Within DFT-PBEsol, Hf10Ga6N [P-31m] (+1.5% [11-20]/[1-100] shear strain) is found to have a computed band gap of 0.00 eV.
Within DFT-PBEsol, In5NAs3Sb [R3m] is found to have a computed band gap of 0.00 eV.
Within SCAN, In3AlAs2Sb2 [P-4m2] is found to have a computed band gap of 0.00 eV.
Within DFT-HSE06, Sc2Pt6B [Fm-3m] (on the lattice of Sc2Ni6B) is found to have a computed band gap of 0.00 eV.
Within DFT-HSE06, Ag7Ge [Fm-3m] (under biaxial strain of +0.5% in the (001) plane) is found to have a computed band gap of 0.00 eV.
Within DFT-HSE06, In2Al5P7 [R3m] (keeping the Ga2Al5P7 lattice) is found to have a computed band gap of 1.63 eV.
Within DFT-HSE06, LiYTi2O6 [R3] (uniaxial strain ∥ [11-20]: +0.5%) is found to have a computed band gap of 4.83 eV.
Within DFT-HSE06, Pd8TeSe [C2] is found to have a computed band gap of 0.00 eV.